First-principles data

In5P4Sb (space group R3m)
functional: DFT (PBEsol)
C44: 24.15 GPa
polycrystalline Poisson's ratio ν (Hill average): 0.302
Vickers hardness predicted by an empirical model: 4.115 GPa
longitudinal sound velocity vl (polycrystalline): 4.373 km/s
transverse acoustic velocity vT in polycrystalline form: 2.329 km/s
Debye characteristic temperature from elastic data: 257.9 K

Cu2KRbTe4Zr (space group P2, #3)
functional: DFT (r2SCAN)
heat of formation: -0.89 eV/atom

CNb2 (space group P-3m1, #164), (10-10) in-plane biaxial strain of +2.4%
functional: DFT (r2SCAN)
electronic DOS in a window of about ±0.2 eV centered on the Fermi energy: 0.341 states/eV per atom
⟨vF⟩: 3.736 10⁵ m/s
strain energy per atom: 18.56 meV per atom
mean in-plane stress σ∥ (positive = tensile): 8.954 GPa

Y3Zn2 (space group Cmmm, #65)
functional: DFT (PBEsol)
remark: without LO-TO splitting
ω_max(Γ): 191 1/cm

D03 Mn3Ga (space group Fm-3m)
functional: DFT (PBEsol)
remark: not the ground state
electronic DOS in a window of about ±0.2 eV centered on the Fermi energy: 1.381 states/eV per atom
⟨vF⟩: 1.521 10⁵ m/s
degree of spin polarisation around EF: 28.34 %
maximum atom-resolved spin moment: 1.177 Bohr magnetons
measured: Mn3Ga (D0_22, I4/mmm): ordered moment 3.29 μB (for Mn, 2b site, total magnitude, tilted 21 deg from c-axis, neutron diffraction)

CMg2Pt6 (space group Fm-3m, #225)
functional: DFT (PBEsol)
heat of formation: -0.45 eV/atom

La2O2S3Sr2 (space group C2/m, #12)
functional: DFT (PBEsol)
atomic volume: 24.5 Å³/atom

SiO2 (space group I-4)
functional: DFT (PBEsol)
lowest zone-center optical phonon frequency (negative if imaginary): 12.17 1/cm
⟨ε∞⟩: 2.150
orientationally averaged refractive index in the long-wavelength limit: 1.466
optical birefringence (extraordinary minus ordinary): 0.002
measured: SiO2 (amorphous): electronic permittivity 2.1; SiO2 (phase not stated): refractive index 1.55 (mean index); SiO2 (quartz, P3121): size of the birefringence 0.009 (approximate value)

CaNbO6Sb (space group Cm, #8)
functional: optPBE-vdW
CBM effective mass: 0.73 m_e

Br3Cl3Cs2Ga2 (space group P1, #1)
functional: DFT (PBEsol)
remark: doubtful
mean Cl NN distance: 2.246 Å

BiCsSSe (space group Cm, #8)
functional: r2SCAN+D4
remark: doubtful: it includes the strain energy of another functional's geometry
energy of mixing ΔE_mix (reference states: CsBiSe2 and CsBiS2, both in space group R3m): 6.129 meV per atom

Ag2GeMgSe4 (space group I-4, #82)
functional: DFT (PBEsol)
calculated direct band gap: 0.410 eV